CsK₂O₄Sb (I-4) | DFT-r2SCAN | electron band mass 0.48 m_e
ScAsS2 (P1) | DFT-PBEsol | electron band mass 0.87 m_e
AsBrCl₂ (P1) | HLE17 (remark: doubtful) | electron band mass 1.00 m_e
Ca₂H₄Pt (I4/mmm) | DFT-PBEsol (remark: doubtful: the gap is so narrow that the bands may be inverted) | electron band mass 0.15 m_e
Cs₂H₆KRh (Fm-3m) | DFT-HSE06 | electron band mass 0.76 m_e
GaGeNaS₂Se₂ (C2) | DFT (LDA) | electron band mass 0.34 m_e
AlIn₂N₄Y (Pm) | DFT-r2SCAN | electron band mass 0.17 m_e
SSc₂SeTe (P2₁/m) | vdW-DF2 | electron band mass 0.98 m_e
CaMg₂N₂O₈ (P-3) | DFT-PBEsol | electron band mass 0.56 m_e
AsAuK₂ (Cmcm) | WC | electron band mass 0.30 m_e
K2LaYO4 (P2/m) | BLYP (remark: doubtful) | electron band mass 0.77 m_e
B₂Cu₂SSe₂Te (C2) | r2SCAN+D3(BJ) | electron band mass 0.37 m_e